formula	symmetry	system	theory	remark	result
C	P63/mmc	graphitic structure, in tension along [10-10], other stresses relaxed	r²SCAN+rVV10	-	elastic strain energy per atom under a tensile strain of 1% 2.8 meV atom⁻¹; elastic strain energy per atom under a tensile strain of 2.5% 17.5 meV atom⁻¹; elastic strain energy per atom under a tensile strain of 5% 67.4 meV atom⁻¹; elastic strain energy per atom under a tensile strain of 7.5% 145.3 meV atom⁻¹; elastic strain energy per atom under a tensile strain of 10% 246.4 meV atom⁻¹; elastic strain energy per atom under a tensile strain of 12.5% 365.8 meV atom⁻¹
titanium(III) nitride	No. 225	triaxial tension, σ_1 = σ_2 = σ_3	DFT-r2SCAN	run without spin, though a magnetic state lies lower at the highest stress	elastic strain energy per atom at an average linear strain of 0.8% 5.1 meV atom⁻¹; elastic strain energy per atom at an average linear strain of 2% 30.0 meV atom⁻¹; elastic strain energy per atom at an average linear strain of 4% 111.8 meV atom⁻¹
AlN	P63mc	ordered alloy with S on 1 of 8 N sites, wurtzite structure, neutral Al8N7S cell of symmetry P3m1, in tension along [0001], other stresses relaxed	DFT-r2SCAN	run without spin, though a magnetic state lies lower at the highest stress	elastic strain energy per atom under a tensile strain of 1% 1.1 meV atom⁻¹; elastic strain energy per atom under a tensile strain of 2.5% 6.9 meV atom⁻¹; elastic strain energy per atom under a tensile strain of 5% 27.4 meV atom⁻¹; elastic strain energy per atom under a tensile strain of 7.5% 60.7 meV atom⁻¹; elastic strain energy per atom under a tensile strain of 10% 104.7 meV atom⁻¹; elastic strain energy per atom under a tensile strain of 11.8% 142.2 meV atom⁻¹
InP	F-43m	in biaxial tension in (111), equal strains in the plane, free along its normal	DFT-r2SCAN	-	strain energy at 24% biaxial strain 753.6 meV atom⁻¹; strain energy at 26% biaxial strain 839.0 meV atom⁻¹
cobalt disilicide	No. 225	fluorite structure, equibiaxial tensile strain in the (100) plane, relaxed along the plane normal	DFT-r2SCAN	past the first instability in r2SCAN	strain energy at 14% biaxial strain 334.4 meV atom⁻¹; strain energy at 16% biaxial strain 425.7 meV atom⁻¹; strain energy at 18% biaxial strain 523.4 meV atom⁻¹; strain energy at 20% biaxial strain 626.3 meV atom⁻¹; strain energy at 22% biaxial strain 733.0 meV atom⁻¹; strain energy at 24% biaxial strain 842.6 meV atom⁻¹
nickel monoaluminide	No. 221	triaxial tension, σ_1 = σ_2 = σ_3	DFT-r2SCAN	past the first instability in r2SCAN	elastic strain energy per atom at an average linear strain of 10% 424.1 meV atom⁻¹; elastic strain energy per atom at an average linear strain of 12% 574.3 meV atom⁻¹; elastic strain energy per atom at an average linear strain of 14% 736.3 meV atom⁻¹; elastic strain energy per atom at an average linear strain of 16% 906.5 meV atom⁻¹; elastic strain energy per atom at an average linear strain of 18% 1081.8 meV atom⁻¹; elastic strain energy per atom at an average linear strain of 20% 1259.8 meV atom⁻¹
NbN	Fm-3m	in tension along [100], other stresses relaxed	DFT-r2SCAN	in r2SCAN the structure is unstable, or nearly so, even before it's strained	elastic strain energy per atom under a tensile strain of 1% 2.1 meV atom⁻¹; elastic strain energy per atom under a tensile strain of 2.5% 11.9 meV atom⁻¹; elastic strain energy per atom under a tensile strain of 5% 41.7 meV atom⁻¹; elastic strain energy per atom under a tensile strain of 7.5% 82.3 meV atom⁻¹; elastic strain energy per atom under a tensile strain of 10% 128.4 meV atom⁻¹; elastic strain energy per atom under a tensile strain of 12.5% 176.9 meV atom⁻¹
nickel monosilicide	No. 62	MnP-type cell with c > a > b, compressive load parallel to [010], lateral and shear stresses relaxed	DFT-r2SCAN	-	deformation energy (0.8% compressive strain) 0.2 meV atom⁻¹; deformation energy (2% compressive strain) 1.2 meV atom⁻¹; deformation energy (3% compressive strain) 2.8 meV atom⁻¹; deformation energy (4% compressive strain) 4.9 meV atom⁻¹; deformation energy (4.5% compressive strain) 6.1 meV atom⁻¹; deformation energy (5% compressive strain) 7.2 meV atom⁻¹
silicon(IV) oxide	No. 152	α-quartz phase, sheared on the (10-11) plane in the [-12-10] direction, remaining stresses relaxed to zero	DFT-r2SCAN	the indices depend on the axes' setting, which may be turned 180° about c from the usual one	strain energy at 36.4% shear strain 312.2 meV atom⁻¹; strain energy at 38.5% shear strain 350.4 meV atom⁻¹; strain energy at 42% shear strain 424.9 meV atom⁻¹
platinum dialuminide	No. 225	cubic fluorite phase, [100] tensile loading, zero lateral and shear stresses	DFT-r2SCAN	past the first instability in r2SCAN	elastic strain energy per atom under a tensile strain of 10% 44.0 meV atom⁻¹; elastic strain energy per atom under a tensile strain of 12.5% 66.1 meV atom⁻¹; elastic strain energy per atom under a tensile strain of 15% 92.6 meV atom⁻¹; elastic strain energy per atom under a tensile strain of 17.5% 123.3 meV atom⁻¹; elastic strain energy per atom under a tensile strain of 20% 158.5 meV atom⁻¹; elastic strain energy per atom under a tensile strain of 22.5% 198.6 meV atom⁻¹
titanium	No. 194	under uniaxial tension along [0001], all other stress components relaxed	DFT-r2SCAN	in r2SCAN the structure is unstable, or nearly so, even before it's strained	elastic strain energy per atom under a tensile strain of 45% 786.7 meV atom⁻¹; elastic strain energy per atom under a tensile strain of 47.5% 845.1 meV atom⁻¹; elastic strain energy per atom under a tensile strain of 50% 902.7 meV atom⁻¹
elemental silicon	No. 227	ordered alloy with lead at a site fraction x = 1/16 on the silicon sublattice, charge-neutral Si15Pb cell with F-43m symmetry, under [111] uniaxial tensile stress, remaining stresses zero	DFT-r2SCAN	-	elastic strain energy per atom under a tensile strain of 15% 206.2 meV atom⁻¹; elastic strain energy per atom under a tensile strain of 16.5% 239.9 meV atom⁻¹; elastic strain energy per atom under a tensile strain of 17.5% 262.5 meV atom⁻¹; elastic strain energy per atom under a tensile strain of 18.8% 290.1 meV atom⁻¹; elastic strain energy per atom under a tensile strain of 20% 316.7 meV atom⁻¹